Calculated properties

Crystal, Space group, System, Theory, Result
alpha-gallium(II) telluride, -, -, r2SCAN+rVV10, LTC in the direction of easiest heat flow at 300 K from the phonon Boltzmann equation at the r2SCAN level 10.20 W/m-K
CuHg2AlTe4, Pmn21, -, r2SCAN+rVV10, LTC in the direction of easiest heat flow at 300 K from the phonon Boltzmann equation at the r2SCAN level 1.38 W/m-K
orthorhombic As1 N3 Zn2, "Cmc21, No. 36", -, r2SCAN meta-GGA, LTC in the direction of easiest heat flow at 300 K from the phonon Boltzmann equation at the r2SCAN level 41.11 W/m-K
AgAuO2, C2/m, temperature: 300, r2SCAN meta-GGA, "LTC in the direction of easiest heat flow at 300 K from the phonon Boltzmann equation at the r2SCAN level 23.27 W/m-K; Tr(κL)/3 of the isotopically pure material at 300 K (BTE, r2SCAN functional) 10.08 W/m-K; r2SCAN BTE 4ph share of heat-carrying phonon scattering at T = 300 K 21.9 %; thermal-conductivity-weighted median phonon mean free path at 300 K from r2SCAN BTE calculations 18.8 nm; κL along a at 300 K (BTE, r2SCAN) 1.72 W/m-K; b-axis κl at T = 300 K obtained by solving the BTE with the r²SCAN functional 23.27 W/m-K"
orthorhombic As1 Ga1 Si1, "Imm2, No. 44", -, r2SCAN+rVV10, LTC in the direction of easiest heat flow at 300 K from the phonon Boltzmann equation at the r2SCAN level 40.01 W/m-K
monoclinic Ba2 Cu2 S5 Th1, "C2/m, No. 12", -, r2SCAN+rVV10, LTC in the direction of easiest heat flow at 300 K from the phonon Boltzmann equation at the r2SCAN level 3.00 W/m-K
monoclinic Be2 Mg1 Se3, "Cc, No. 9", -, r2SCAN meta-GGA, LTC in the direction of easiest heat flow at 300 K from the phonon Boltzmann equation at the r2SCAN level 20.01 W/m-K
beta-lead tellurite, -, -, r2SCAN+rVV10, LTC in the direction of easiest heat flow at 300 K from the phonon Boltzmann equation at the r2SCAN level 1.00 W/m-K
rhombohedral Ga2 Mg3 S6, "R3, No. 146", -, r2SCAN meta-GGA, LTC in the direction of easiest heat flow at 300 K from the phonon Boltzmann equation at the r2SCAN level 6.22 W/m-K
alpha-silver gallium oxide, "R-3m, No. 166", -, r2SCAN meta-GGA, LTC in the direction of easiest heat flow at 300 K from the phonon Boltzmann equation at the r2SCAN level 28.86 W/m-K
monoclinic Br1 Pr1 Se1, "P21/c, No. 14", -, r2SCAN+rVV10, LTC in the direction of easiest heat flow at 300 K from the phonon Boltzmann equation at the r2SCAN level 1.60 W/m-K
trigonal zirconium diselenide, "P-3m1, No. 164", -, r2SCAN+rVV10, LTC in the direction of easiest heat flow at 300 K from the phonon Boltzmann equation at the r2SCAN level 10.99 W/m-K
tetragonal Ag2 Ge1 Hg1 Te4, "I-4, No. 82", -, r2SCAN+rVV10, LTC in the direction of easiest heat flow at 300 K from the phonon Boltzmann equation at the r2SCAN level 0.45 W/m-K
dolomite-type barium titanium borate, "R-3, No. 148", -, r2SCAN meta-GGA, LTC in the direction of easiest heat flow at 300 K from the phonon Boltzmann equation at the r2SCAN level 3.62 W/m-K
monoclinic Ca2 Ni3 O8, "C2/m, No. 12", -, r2SCAN+rVV10, LTC in the direction of easiest heat flow at 300 K from the phonon Boltzmann equation at the r2SCAN level 23.83 W/m-K
Zn3In2Te6, R3, -, r2SCAN meta-GGA, LTC in the direction of easiest heat flow at 300 K from the phonon Boltzmann equation at the r2SCAN level 3.05 W/m-K
NaGaSi2O6, C2/c, -, r2SCAN meta-GGA, LTC in the direction of easiest heat flow at 300 K from the phonon Boltzmann equation at the r2SCAN level 9.30 W/m-K; lattice thermal conductivity enhancement on isotopic purification at 300 K (r2SCAN) 0.32 %
B3 aluminum antimonide, -, -, r2SCAN meta-GGA, LTC in the direction of easiest heat flow at 300 K from the phonon Boltzmann equation at the r2SCAN level 61.27 W/m-K
orthorhombic Al1 C1 N1 Si1, "Pmn21, No. 31", temperature: 300, r2SCAN meta-GGA, "LTC in the direction of easiest heat flow at 300 K from the phonon Boltzmann equation at the r2SCAN level 294.31 W/m-K; Tr(κL)/3 of the isotopically pure material at 300 K (BTE, r2SCAN functional) 262.03 W/m-K; r2SCAN BTE 4ph share of heat-carrying phonon scattering at T = 300 K 1.5 %; thermal-conductivity-weighted median phonon mean free path at 300 K from r2SCAN BTE calculations 442.7 nm; κL along a at 300 K (BTE, r2SCAN) 294.31 W/m-K; b-axis κl at T = 300 K obtained by solving the BTE with the r²SCAN functional 237.40 W/m-K"
rhombohedral Cd1 In1 Sb1 Te1, "R3m, No. 160", -, r2SCAN meta-GGA, LTC in the direction of easiest heat flow at 300 K from the phonon Boltzmann equation at the r2SCAN level 6.08 W/m-K
orthorhombic Au2 O3 Si1, "Cmcm, No. 63", -, r2SCAN meta-GGA, LTC in the direction of easiest heat flow at 300 K from the phonon Boltzmann equation at the r2SCAN level 4.84 W/m-K
monoclinic Ag2 In2 S5 Zn1, "Cm, No. 8", -, r2SCAN+rVV10, LTC in the direction of easiest heat flow at 300 K from the phonon Boltzmann equation at the r2SCAN level 1.69 W/m-K
tetragonal Cd1 P4 Si2 Zn1, "I-4, No. 82", -, r2SCAN meta-GGA, LTC in the direction of easiest heat flow at 300 K from the phonon Boltzmann equation at the r2SCAN level 15.60 W/m-K
tetragonal Hg1 Li2 Si1 Te4, "I-42m, No. 121", -, r2SCAN meta-GGA, LTC in the direction of easiest heat flow at 300 K from the phonon Boltzmann equation at the r2SCAN level 1.71 W/m-K; lattice thermal conductivity enhancement on isotopic purification at 300 K (r2SCAN) 1.1 %